Computed values

| formula | symmetry | method | density of states within about 0.2 eV of the Fermi energy [states/eV per atom] | mean Fermi speed [10⁵ m/s] | modulus of rigidity (Hill average) [GPa] | VRH-averaged elastic modulus E [GPa] | single-crystal elastic constant C11 [GPa] | single-crystal elastic constant C12 [GPa] |
|---|---|---|---|---|---|---|---|---|
| ZrRuAu2 | P4/mmm | DFT-PBEsol | 0.175 | 3.922 | 81.85 | 216.5 | 287.1 | 165.3 |